{"formula": "wurtzite GaN", "case": "F-vacancy pair (F_i–V_Ga), charge +1, spin 3/2, about C3v symmetry, nucleus: Ga with 4 N at 1.92 to 1.94 Å, 1.92 Å from the atom with the most spin, mean of 6 alike", "xc": "HSE06", "remark": "a state with opposed spins is lower; the ground state is unsure", "quadrupole coupling eQVzz/h of ⁶⁹Ga [MHz]": 9.79, "field-gradient asymmetry η": 0.71, "net spin on the atom (in its Voronoi cell) [electrons]": -0.005, "net s spin on the atom (in its PAW sphere) [electrons]": -0.006, "net p spin on the atom (in its PAW sphere) [electrons]": -0.012, "net d spin on the atom (in its PAW sphere) [electrons]": 0.009}